[PBE] SiP, neutral P vacancy (site 2 of 3) in a sheet, 36-atom cell, Si-rich (remark: doubtful): energy of formation = 2.02 eV
[LDA] orthorhombic GeSi₅ (Cmc2₁), neutral Si-site vacancy (site 2 of 5), Ge-rich limit, 36-atom supercell (remark: doubtful: it includes the strain energy of another functional's geometry): energy of formation = 3.86 eV